Simulation summary

crystal, symmetry, system, functional, density of electronic states g(E) within roughly 0.2 eV on either side of the Fermi level [states/eV per atom]
MoNbS₄, -, free-standing 2D crystal, GFN1-xTB (tight binding), 0.811
Sn₂LiC₄, No. 38, -, PBE+D2, 0.254